* a shorted capacitor of polar (Pca21) Hf0.5Zr0.5O2 (001) between W(110) electrodes, 6 cation planes thick, ordered alloy, bcc W strained to fit the film, abrupt single-domain model, polarization counted from cubic fluorite: LDA on r²SCAN+rVV10 geometries (remark: not checked against measurements; the film is so thin that its interfaces distort its middle) out-of-plane internal field E_int in the film (positive if parallel to the polarization) 1.7 MV/cm
* short-circuited capacitor of tetragonal P4mm BaTiO3(001) with TiC(001) electrodes, 16 cation planes thick, ending in TiO2 below and BaO above, rock-salt TiC strained to fit the film, abrupt single-domain model, polarized toward the top interface: TASK on r²SCAN+rVV10 geometries (remark: not checked against measurements; the electrode is strained by up to 8.2%) out-of-plane internal field E_int in the film (positive if parallel to the polarization) -1.4 MV/cm
* shorted metal-ferroelectric-metal structure of Pca2_1 Hf0.5Zr0.5O2(111) with Ru(0001) as top and bottom electrodes, 6 cation planes thick, ordered alloy, at -2% biaxial strain, hcp Ru strained to fit the film, abrupt single-domain model, polarization counted from cubic fluorite: r²SCAN+rVV10 (remark: not checked against measurements) out-of-plane internal field E_int in the film (positive if parallel to the polarization) 1.6 MV/cm
* wurtzite GaN(0001) capacitor with W-terminated WN(0001) electrodes under short-circuit boundary conditions, 8 cation planes thick, NiAs-type WN strained to fit the film, single domain: RPBE on r²SCAN+rVV10 geometries (remark: not checked against measurements; an interface reacted; carriers spilled into the film in r2SCAN+rVV10, so barriers and fields reflect a pinned band edge, not the interface) out-of-plane internal field E_int in the film (positive if parallel to the polarization) 3.1 MV/cm
* shorted capacitor of wurtzite Al0.67Sc0.33N (0001) on Pt(111) and under Al(111), 8 cation planes thick, ordered alloy with zigzag chains of the rarer cation, fcc Pt and fcc Al strained to fit the film, abrupt single-domain model, polarized toward the top interface: TASK on r²SCAN+rVV10 geometries (remark: not checked against measurements) out-of-plane internal field E_int in the film (positive if parallel to the polarization) -4.6 MV/cm
* short-circuited metal-insulator-metal stack (metal: Pt(111), insulator: wurtzite Al0.67Sc0.33N(0001)), 8 cation planes thick, ordered alloy with zigzag chains of the rarer cation, fcc Pt strained to fit the film, abrupt single-domain model, with Mg in place of all the outermost cations at its top interface, polarized away from the top interface: RPBE on r²SCAN+rVV10 geometries (remark: not checked against measurements) out-of-plane internal field E_int in the film (positive if parallel to the polarization) 0.0 MV/cm
* a shorted capacitor of tetragonal (P4mm) PbTiO3 (001) between Pt(001) electrodes, 17 cation planes thick, ending in PbO, fcc Pt strained to fit the film, abrupt single-domain model, with Ca in place of all the outermost cations at its top interface, polarized away from the top interface: LDA on r²SCAN+rVV10 geometries (remark: not checked against measurements) out-of-plane internal field E_int in the film (positive if parallel to the polarization) -1.3 MV/cm
* wurtzite Zn0.67Mg0.33O(0001) film sandwiched between N-terminated TiN(111) electrodes under short-circuit conditions, 8 cation planes thick, ordered alloy with zigzag chains of the rarer cation, rock-salt TiN strained to fit the film, abrupt single-domain model: RPBE on r²SCAN+rVV10 geometries (remark: not checked against measurements; the electrode is strained by up to 6.1%; an electrode reconstructed; a band edge is near the Fermi level in r2SCAN+rVV10, so carriers may spill into the film) out-of-plane internal field E_int in the film (positive if parallel to the polarization) 4.0 MV/cm
* wurtzite GaN(0001) film sandwiched between Nb-terminated NbN(111) electrodes under short-circuit conditions, 8 cation planes thick, rock-salt NbN strained to fit the film, single domain: PBEsol in Quantum ESPRESSO on r²SCAN+rVV10 geometries (remark: not checked against measurements; an interface reacted; a band edge is near the Fermi level in r2SCAN+rVV10, so carriers may spill into the film) out-of-plane internal field E_int in the film (positive if parallel to the polarization) -3.0 MV/cm
* polar Pca2_1 ZrO2(111) slab between the N faces of two MoN(0001) electrodes shorted together, 6 cation planes thick, NiAs-type MoN strained to fit the film, abrupt single-domain model, polarization counted from cubic fluorite: TASK on r²SCAN+rVV10 geometries (remark: not checked against measurements; an electrode reconstructed; the film became distorted at an interface) out-of-plane internal field E_int in the film (positive if parallel to the polarization) -2.3 MV/cm
* a shorted capacitor of polar (Pca21) Hf0.5Zr0.5O2 (001) between Mo(110) electrodes, 8 cation planes thick, ordered alloy, bcc Mo strained to fit the film, abrupt single-domain model, polarization counted from cubic fluorite, with W in place of all the outermost cations and 1 O added for each outermost cation at its top interface, polarized toward the top interface: r²SCAN+rVV10 (remark: not checked against measurements) out-of-plane internal field E_int in the film (positive if parallel to the polarization) -1.5 MV/cm
* P4mm PbTiO3(001) ferroelectric capacitor with RuO2-terminated SrRuO3(001) top and bottom electrodes in short circuit, 17 cation planes thick, ending in PbO, cubic perovskite SrRuO3 strained to fit the film, abrupt single-domain model, with Sr in place of all the outermost cations at its top interface, polarized toward the top interface: LDA on r²SCAN+rVV10 geometries (remark: not checked against measurements; carriers spilled into the film in r2SCAN+rVV10, so barriers and fields reflect a pinned band edge, not the interface) out-of-plane internal field E_int in the film (positive if parallel to the polarization) -3.6 MV/cm
* P4mm BaTiO3(001) ferroelectric capacitor with IrO2-terminated SrIrO3(001) top and bottom electrodes in short circuit, 17 cation planes thick, ending in BaO, cubic perovskite SrIrO3 strained to fit the film, abrupt single-domain model: PBEsol on r²SCAN+rVV10 geometries (remark: not checked against measurements; a band edge is near the Fermi level in r2SCAN+rVV10, so carriers may spill into the film) out-of-plane internal field E_int in the film (positive if parallel to the polarization) -2.2 MV/cm
* short-circuited Ag(001)/KNbO3(001)/Ag(001) capacitor with a tetragonal P4mm film, 17 cation planes thick, ending in KO, fcc Ag strained to fit the film, abrupt single-domain model: TASK on r²SCAN+rVV10 geometries (remark: not checked against measurements; sensitive to the k-mesh; carriers spilled into the film in r2SCAN+rVV10, so barriers and fields reflect a pinned band edge, not the interface) out-of-plane internal field E_int in the film (positive if parallel to the polarization) -3.5 MV/cm
* a shorted capacitor of tetragonal (P4mm) BaTiO3 (001) between Pt(001) electrodes, 17 cation planes thick, ending in BaO, at -2% biaxial strain, fcc Pt strained to fit the film, abrupt single-domain model: TASK on r²SCAN+rVV10 geometries (remark: not checked against measurements) out-of-plane internal field E_int in the film (positive if parallel to the polarization) 1.4 MV/cm
* a shorted capacitor of wurtzite AlN (0001) between Mo(110) electrodes, 6 cation planes thick, bcc Mo strained to fit the film, abrupt single-domain model: r²SCAN+rVV10 (remark: not checked against measurements; the film is so thin that its interfaces distort its middle) out-of-plane internal field E_int in the film (positive if parallel to the polarization) 5.2 MV/cm
* short-circuited metal-insulator-metal stack (metal: Pt(111), insulator: wurtzite AlN(0001)), 6 cation planes thick, fcc Pt strained to fit the film, abrupt single-domain model: TASK on r²SCAN+rVV10 geometries (remark: not checked against measurements; the film is so thin that its interfaces distort its middle; an electrode reconstructed) out-of-plane internal field E_int in the film (positive if parallel to the polarization) 0.3 MV/cm
* wurtzite Al0.67Sc0.33N(0001) film sandwiched between N-terminated ZrN(111) electrodes under short-circuit conditions, 8 cation planes thick, ordered alloy with zigzag chains of the rarer cation, rock-salt ZrN strained to fit the film, abrupt single-domain model: self-consistent HSE06 on r²SCAN+rVV10 geometries (remark: not checked against measurements; an electrode reconstructed; a hybrid is unreliable in the metal) out-of-plane internal field E_int in the film (positive if parallel to the polarization) -5.1 MV/cm
* shorted metal-ferroelectric-metal structure of Pca2_1 ZrO2(001) with Ir(111) as top and bottom electrodes, 8 cation planes thick, fcc Ir strained to fit the film, abrupt single-domain model, polarization counted from cubic fluorite: r²SCAN+rVV10 (remark: not checked against measurements; the electrode is strained by up to 6.2%) out-of-plane internal field E_int in the film (positive if parallel to the polarization) -1.7 MV/cm
* a shorted capacitor of polar (Pca21) Hf0.5Zr0.5O2 (001) between Hf-ended HfN(111) electrodes, 8 cation planes thick, ordered alloy, rock-salt HfN strained to fit the film, abrupt single-domain model, polarization counted from cubic fluorite: RPBE on r²SCAN+rVV10 geometries (remark: not checked against measurements; the electrode is strained by up to 5.3%; the film became distorted at an interface) out-of-plane internal field E_int in the film (positive if parallel to the polarization) -1.7 MV/cm
* wurtzite Al0.67Sc0.33N(0001) film sandwiched between Ta-terminated TaN(111) electrodes under short-circuit conditions, 8 cation planes thick, ordered alloy with zigzag chains of the rarer cation, rock-salt TaN strained to fit the film, abrupt single-domain model: TASK on r²SCAN+rVV10 geometries (remark: not checked against measurements; the electrode is strained by up to 5.4%; a band edge is near the Fermi level in r2SCAN+rVV10, so carriers may spill into the film) out-of-plane internal field E_int in the film (positive if parallel to the polarization) -4.4 MV/cm
* wurtzite AlN(0001) film sandwiched between O-terminated IrO2(101) electrodes under short-circuit conditions, 8 cation planes thick, rutile IrO2 strained to fit the film, single domain: LDA on r²SCAN+rVV10 geometries (remark: not checked against measurements; an electrode reconstructed; an interface reacted) out-of-plane internal field E_int in the film (positive if parallel to the polarization) -1.9 MV/cm
* a shorted capacitor of wurtzite ZnO (0001) between Pd(111) electrodes, 8 cation planes thick, fcc Pd strained to fit the film, abrupt single-domain model: LDA on r²SCAN+rVV10 geometries (remark: not checked against measurements; sensitive to spin; a band edge is near the Fermi level in r2SCAN+rVV10, so carriers may spill into the film) out-of-plane internal field E_int in the film (positive if parallel to the polarization) 0.9 MV/cm
* shorted metal-ferroelectric-metal structure of Pca2_1 HfO2(001) with Al(111) as top and bottom electrodes, 8 cation planes thick, fcc Al strained to fit the film, abrupt single-domain model, polarization counted from cubic fluorite: PBEsol on r²SCAN+rVV10 geometries (remark: not checked against measurements; the electrode is strained by up to 7.3%) out-of-plane internal field E_int in the film (positive if parallel to the polarization) 0.2 MV/cm
* a shorted capacitor of wurtzite GaN (0001) between Ti-ended TiB2(0001) electrodes, 8 cation planes thick, AlB2-type TiB2 strained to fit the film, abrupt single-domain model: RPBE on r²SCAN+rVV10 geometries (remark: not checked against measurements; the electrode is strained by up to 5.2%; carriers spilled into the film in r2SCAN+rVV10, so barriers and fields reflect a pinned band edge, not the interface) out-of-plane internal field E_int in the film (positive if parallel to the polarization) 5.0 MV/cm
* WZ Al0.67Sc0.33N(0001) between (0001)-oriented zirconium plates with no voltage across them, 8 cation planes thick, ordered alloy with zigzag chains of the rarer cation, hcp Zr strained to fit the film, single domain: PBEsol in Quantum ESPRESSO on r²SCAN+rVV10 geometries (remark: not checked against measurements; an interface reacted; a band edge may be pinned at the Fermi level) out-of-plane internal field E_int in the film (positive if parallel to the polarization) 0.3 MV/cm
* shorted metal-ferroelectric-metal structure of Pca2_1 Hf0.5Zr0.5O2(111) with Ti(0001) as top and bottom electrodes, 6 cation planes thick, ordered alloy, hcp Ti strained to fit the film, abrupt single-domain model, polarization counted from cubic fluorite: LDA on r²SCAN+rVV10 geometries (remark: not checked against measurements; the electrode is strained by up to 7.9%; an electrode reconstructed) out-of-plane internal field E_int in the film (positive if parallel to the polarization) 0.7 MV/cm
* a shorted capacitor of polar (Pca21) Hf0.5Zr0.5O2 (001) between C-ended TiC(111) electrodes, 8 cation planes thick, ordered alloy, rock-salt TiC strained to fit the film, single domain, polarization counted from cubic fluorite: LDA on r²SCAN+rVV10 geometries (remark: not checked against measurements; an electrode reconstructed; an interface reacted) out-of-plane internal field E_int in the film (positive if parallel to the polarization) 1.1 MV/cm
* short-circuited metal-insulator-metal stack (metal: Cu(110), insulator: wurtzite AlN(0001)), 8 cation planes thick, fcc Cu strained to fit the film, abrupt single-domain model: PBEsol on r²SCAN+rVV10 geometries (remark: not checked against measurements) out-of-plane internal field E_int in the film (positive if parallel to the polarization) -6.3 MV/cm
* a shorted capacitor of wurtzite AlN (0001) between Ir(110) electrodes, 8 cation planes thick, fcc Ir strained to fit the film, abrupt single-domain model: r²SCAN+rVV10 (remark: not checked against measurements) out-of-plane internal field E_int in the film (positive if parallel to the polarization) -3.1 MV/cm
* short-circuited metal-insulator-metal stack (metal: Ta(110), insulator: wurtzite GaN(0001)), 8 cation planes thick, bcc Ta strained to fit the film, single domain: r²SCAN+rVV10 (remark: not checked against measurements; an interface reacted; carriers spilled into the film in r2SCAN+rVV10, so barriers and fields reflect a pinned band edge, not the interface) out-of-plane internal field E_int in the film (positive if parallel to the polarization) 8.0 MV/cm